Tl3PmBi2S6 (C2/m) by r2SCAN+rVV10 (remark: 4f levels left out) → calculated band gap with spin-orbit coupling 0.88 eV, calculated least direct gap with spin-orbit coupling 1.29 eV